Computed values

When an O atom (bonded to 1 In and 2 Ga at 1.88 to 2.18 Å) in amorphous In-Ga oxide (In:Ga = 1:2) (defect-free, quenched sample 4) is calculated with r²SCAN with semicore states (remark: such values missed their lab check; a learned potential made the glass), the nuclear quadrupole coupling constant C_Q of ¹⁷O is 5.72 MHz. We ran PBEsol on Ni diffusing along the (10-12)[1-210] STGB of hcp Ru (remark: the same calculation in r2SCAN missed its lab check; may depend on the cell's width) and found that its minimum activation energy over directions, referenced to bulk diffusion is -0.96 eV and its ΔQ + E_seg for the direction of lowest activation energy, with ΔQ = Qgb − Q_bulk is -1.55 eV. We ran r²SCAN+rVV10 on rev-vdW-DF2 geometries on an ordered monolayer of the alcohol C8H18O (R-OH → RO* + H*, R = octyl, H* on a surface anion) on pristine m-ZrO2(-111) (4.51 molecules per square nanometre, with 2 in the computational cell) (remark: this kind of calculation missed its lab check; such changes were mostly too negative; protons moved, so the layer isn't quite the equation's product) and found that its change in work function after coating, taken as the vacuum-level step with band bending neglected is -1.49 eV. We ran transition-state theory with Eckart tunneling on PBE0-D3(BJ)//ωB97X-D3(BJ) on the gas-phase protolysis Ta(CH3)3Cl2 + HBr → Ta(CH3)3BrCl + HCl (remark: the same calculation in ωB97M-V missed its lab check on rates) and found that its decadic logarithm of the reaction rate constant in cm³ per molecule per second at 100 °C in the high-pressure limit is -20.1, its decadic logarithm of the reaction rate constant in cm³ per molecule per second at 200 °C in the high-pressure limit is -18.6, its decadic logarithm of the reaction rate constant in cm³ per molecule per second at 300 °C in the high-pressure limit is -17.7 and its decadic logarithm of the reaction rate constant in cm³ per molecule per second at 400 °C in the high-pressure limit is -17.0.